compound  symmetry  system  functional  calculated energy band gap [eV]  measured
Ti3HfGe2Si6  P2  pressure: 12 GPa  DFT-r2SCAN  0.00  -
ZnHgS2  P63mc  +4.5% [1-100]/[0001] shear strain  HSE06@PBE  1.39  -
tetragonal SnSrO3  -  -  DFT-PBEsol  1.31  SnSrO3 (Pnma): band gap 3.93 eV
AlGaN2  P3m1  -  DFT-HSE06  4.13  -
NbBiN2Cl2  Cmmm  -  DFT-PBE  0.00  -
delta′-NbN  P63/mmc  started as P63/mmc  DFT (LDA)  0.00  NbN (phase not stated): band gap 0 eV (a metal, no gap)
Y2Si2O7  C2/m  lattice parameters set to Sc2Si2O7 values  B3LYP  7.36  -
GaAlPAs  C2  -  DFT-PBEsol  1.13  -
Mg2SeTe  R3m  -  rev-vdW-DF2  1.68  -
WGeSi  Cmmm  -1.2% (001) biaxial strain  DFT-PBEsol  0.00  -
Al5In2P7  R3m  -  DFT-PBEsol  1.03  -
VZrSiGe  Pmm2  lattice parameters set to ZrTiSiGe values  optB86b-vdW  0.00  -